{"formula": "amorphous Al2O3 with 7.2 OH groups/nm²", "case": "surface O atom (bonded to H and Al, and to Mo of the adsorbate; 0.5 Å below the adsorbate-free surface's top heavy atom) beside reacted Mo(NMe2)4 (turned into C8H25MoN4 (with H from the slab, on O)), coverage 0.90 per nm²", "xc": "r2SCAN+rVV10", "remark": "one small patch, and a learned potential made the glass; the surface is metastable, as it has a lower form; other products may be lower", "bond distance R(O–H) [Å]": 0.96, "bond distance R(O–Al) [Å]": 1.89, "distance from surface O to the bonded Mo atom of the adsorbate [Å]": 2.16}
{"formula": "gas-phase reaction CH3C(O)OH + Si(NH2)(OSiH3)3 → NH3 + Si(OSiH3)3(OC(O)(CH3))", "case": "second reactant: a molecular model of an amino group on oxide; surface modeled: silicon oxynitride", "xc": "PW6B95-D3(BJ)//ωB97X-D3(BJ)", "remark": "not checked against measurements", "molar reaction enthalpy ΔrH at T = 298 K [kJ mol⁻¹]": -47.7}